Compound	System	Theory	Remark	Result
gas-phase reaction Mo(OMe)4 → Mo(OMe)3 + OMe	-	r2SCAN-D4//PBE0-D3(BJ)	not checked against measurements; a ground state's spin is unsure	DH_298 (bond dissociation enthalpy) 303.7 kJ mol⁻¹
gas-phase reaction GeCl3(acac) → GeCl2(acac) + Cl	acac: acetylacetonato	ωB97M-V//PBE0-D3(BJ)	-	DH_298 (bond dissociation enthalpy) 335.4 kJ mol⁻¹; reaction free energy at 298 K and 1 bar 293 kJ mol⁻¹; reaction free energy at 500 K and 1 bar 265 kJ mol⁻¹; reaction free energy at 700 K and 1 bar 237 kJ mol⁻¹
gas-phase reaction BMe2(CH2Ph) → BMe2 + CH2Ph	-	CCSD(T)//PBE0-D3(BJ)	not checked against measurements	DH_298 (bond dissociation enthalpy) 378.5 kJ mol⁻¹
the gas-phase reaction SiI3 → SiI2 + I	-	ωB97M-V//PBE0-D3(BJ)	-	DH_298 (bond dissociation enthalpy) 131.2 kJ mol⁻¹; reaction free energy at 298 K and 1 bar 94 kJ mol⁻¹; reaction free energy at 500 K and 1 bar 67 kJ mol⁻¹; reaction free energy at 700 K and 1 bar 40 kJ mol⁻¹
gas-phase reaction FeCp(SiH3)(CO)2 → FeCp(SiH3)(CO) + CO	-	ωB97M-V//PBE0-D3(BJ)	this method missed its lab check; unsure, as CCSD(T) disagrees; a ground state's spin is unsure	DH_298 (bond dissociation enthalpy) 164.0 kJ mol⁻¹; reaction free energy at 298 K and 1 bar 107 kJ mol⁻¹; reaction free energy at 500 K and 1 bar 69 kJ mol⁻¹; reaction free energy at 700 K and 1 bar 32 kJ mol⁻¹
gas-phase reaction SnCl3(NHMe) → SnCl3 + NHMe	-	r2SCAN-D4//PBE0-D3(BJ)	not checked against measurements	DH_298 (bond dissociation enthalpy) 239.7 kJ mol⁻¹
gas-phase reaction CoF2 → CoF + F	-	CCSD(T)//PBE0-D3(BJ)	the program warned about an electronic state; a large T1 diagnostic	DH_298 (bond dissociation enthalpy) 533.8 kJ mol⁻¹
the gas-phase reaction MgCp2(AsH3) → MgCp2 + AsH3	-	ωB97M-V//PBE0-D3(BJ)	not checked against measurements; a ligand is only loosely held	DH_298 (bond dissociation enthalpy) 6.9 kJ mol⁻¹; reaction free energy at 298 K and 1 bar -19 kJ mol⁻¹; reaction free energy at 500 K and 1 bar -40 kJ mol⁻¹; reaction free energy at 700 K and 1 bar -60 kJ mol⁻¹